First-principles data

1. BeAl2C2 (P-3m1): DFT (r2SCAN) rigidity modulus 137 GPa, Young's modulus of elasticity 327 GPa
2. LiZn2Ta2F15 (R-3c, #167): DFT (r2SCAN) cell volume per atom 13.6 A^3/atom
3. TiNb3N6 (P2_1/m, #11): DFT (r2SCAN) net spin moment 0.00 μB per atom
4. Ti2FeCo3GaGe (P4/nmm): DFT (r2SCAN) ΔHf -0.45 eV per atom
5. AcB6 (P-6m2, #187): DFT (r2SCAN) density ρ 5.51 g/cm³, formation energy with respect to competing phases 483 meV/atom, cohesive energy per atom 5.93 eV per atom, electronic density of states at the Fermi level N(EF) 0.04 per eV per atom
6. Ti2NbAl (I4/mmm, #139): DFT (r2SCAN) ΔHf -0.23 eV per atom
7. CsInF3 (Fm-3m, #225): hybrid DFT (HSE06) calculated minimum direct energy gap 4.25 eV, calculated electronic band gap Eg with SOC included 3.86 eV
8. Ca3MoO6 (R-3, #148): r2SCAN+rVV10 ΔHf -3.00 eV per atom
9. K6Sn2SiS9 (Pnma, #62), (012) slab: DFT (r2SCAN) (remark: perhaps lowered by a distortion) γ_surf 0.26 J m⁻²
10. TbPtGa (Pnma): DFT (r2SCAN) ΔHf -1.22 eV per atom
11. Ca5LaGe3 (Imm2, #44): DFT (r2SCAN) bulk modulus B0 40 GPa
12. In2Cr3Cl8 (P-3m1, #164): r2SCAN+rVV10 density ρ 3.28 g/cm³, cohesive energy per atom 3.32 eV per atom
13. Lu3AuO6 (P-1, #2): DFT (r2SCAN) ΔHf -2.95 eV per atom
14. Bi2GeO5 (Cmc2_1, #36): hybrid DFT (HSE06) calculated minimum direct energy gap 3.86 eV, calculated electronic band gap Eg with SOC included 3.48 eV [experiment: Bi2GeO5 (orthorhombic, Cmc21): optical gap 3.35 eV (powder, nanostructure, from absorption edge near 370 nm, nanosheet microflowers, UV-vis diffuse reflectance)]
15. Gd3O(CO3)3(OH) (P31c, #159): DFT (r2SCAN) density ρ 5.64 g/cm³, formation energy with respect to competing phases 50 meV/atom, cohesive energy per atom 6.25 eV per atom
16. CsNi16Al10Te2 (P4/mmm, #123): DFT (r2SCAN) density ρ 6.52 g/cm³, formation energy with respect to competing phases 50 meV/atom, cohesive energy per atom 4.54 eV per atom, electronic density of states at the Fermi level N(EF) 0.52 per eV per atom
17. Cs4Rb8Cu12V7SbO32 (R3m, #160), (10-11) slab: DFT (r2SCAN) γ_surf 0.35 J m⁻²
18. LiTiW3Si8N16 (P63/mmc): DFT (r2SCAN) ΔHf -1.14 eV per atom
19. ordered KTe0.5Se1.5 (P2_13, #198): r2SCAN+rVV10 cell volume per atom 33.5 A^3/atom
20. RbSc8Cl8 (R-3m, #166): r2SCAN+rVV10 bulk modulus B0 26 GPa
21. Mn2Pd6B (Fm-3m): DFT (r2SCAN) net spin moment 1.04 μB per atom
22. Li4Mg2GeSe2 (I-4m2): r2SCANh calculated minimum direct energy gap 1.79 eV, calculated electronic band gap Eg with SOC included 1.31 eV, density ρ 2.90 g/cm³, formation energy with respect to competing phases 90 meV/atom
23. Mn2AsTe (I-42d, #122), double counting: fixed, kelvin: 600: r2SCAN+DMFT at 600 K with a fixed double counting, paramagnetic DMFT gap in the paramagnetic phase 0.0 eV, largest persistent on-site moment along one axis in the paramagnetic DMFT solution 4.04 μ_B, largest DMFT instantaneous local moment m_inst along the spin quantisation axis 4.15 μ_B
24. TlLu7Ge4O20 (P-1, #2): DFT (r2SCAN) rigidity modulus 46 GPa, Young's modulus of elasticity 120 GPa